Calculated properties

HfCuSn in P6_3mc, #186, +1% uniaxial strain along [1-100]
functional: r2SCAN
minimum optical phonon frequency ω_min at the Γ point (imaginary modes negative): 92.99 cm-1